First-principles data

Crystal; Symmetry; Case; Method; Result
intermetallic EuPt4In; F-43m; 151Eu Mössbauer spectrum; r²SCAN; "isomer shift against EuF3 (Eu) -6.6 mm/s; quadrupole coupling (Eu) 0.00 mm/s"
Sr2EuI6 (strontium europium iodide); C2/m; 151Eu Mössbauer spectrum; r2SCAN+rVV10; "isomer shift against EuF3 (Eu) -13.5 mm/s; quadrupole coupling (Eu) 2.78 mm/s; field gradient Vzz (Eu) 2.21 ×10²¹ V/m²; field gradient's asymmetry (Eu) 0.08"